Simulation summary

| formula | space group | system | measured | functional | remark | E$_{vac}$ − E$_{CBM}$ [eV] |
|---|---|---|---|---|---|---|
| Al$_{3}$N$_{2}$As(100) surface | Imm2 | d$_{slab}$ = 6.6 Å | - | DFT-PBEsol | - | 3.60 |
| MoSeS | Pm | sheet, 1 layer | - | DFT-PBEsol | - | 3.94 |
| ferroelectric lithium niobate(11$\bar{2}$0) surface | - | d$_{slab}$ = 5.1 Å | LiNbO3 (R3c): electron affinity 1.5 eV | HSE06@PBE | - | 2.01 |
| ordered PbS$_{0.5}$Se$_{0.25}$Te$_{0.25}$(11$\bar{2}$0) surface | R3m | d$_{slab}$ = 6.6 Å | - | BLYP | - | 3.51 |
| RbO3Br | R3m | (11-20) surface, 12.3 Å film | - | PBE0@PBE | - | 1.60 |
| ordered GaP$_{0.8}$As$_{0.2}$(100) surface | Imm2 | d$_{slab}$ = 3.9 Å | - | DFT-PBE | - | 3.65 |
| Li3PS4 | I-42m | (100) surface, 5.5 Å film | - | DFT (r2SCAN) | - | 2.84 |
| Ge$_{2}$SbInS$_{5}$ | P3m1 | freestanding sheet, 1L | - | DFT (LDA) | doubtful | 4.97 |
| KScBr$_{4}$(010) surface | Cmmm | d$_{slab}$ = 21.2 Å | - | DFT-PBE | - | 4.35 |
| α-quartz silica(0001) surface | - | d$_{slab}$ = 9.2 Å | SiO2 (phase not stated): electron affinity 0.9 eV | PBE+D3(BJ) | - | 4.88 |
| 4H-germanium(10$\bar{1}$0) surface | - | 10.4 Å slab, dangling bonds saturated with H | - | hybrid DFT (HSE06) | - | 3.28 |
| WMo3SSe7 | Cm | sheet, 1 layer | - | DFT-PBE | doubtful | 3.94 |
| Janus SnSSe | P3m1 | freestanding sheet, number of layers: 2 | - | PBE+D3 | doubtful | 5.42 |
| β-germanium nitride(0001) surface | P6$_{3}$/m | d$_{slab}$ = 6.2 Å | - | PBE+D3 | - | 5.02 |
| mercury sulfide (HgS) | P6$_{3}$mc | (10$\bar{1}$0) slab, d$_{slab}$ = 7.4 Å | - | DFT-PBE | - | 5.09 |
| ZrSnS$_{4}$ | P2/m | freestanding sheet, number of layers: 2 | - | hybrid DFT (HSE06) | - | 6.17 |